Simulation summary

| compound | symmetry | system | method | formation energy from the elements [eV per atom] |
|---|---|---|---|---|
| fluorite-type PtIn2 | - | ISPIN = 1 | r2SCAN meta-GGA | -0.6 |
| K3CrO8 | I-42m | - | GGA-PBE | -1.2 |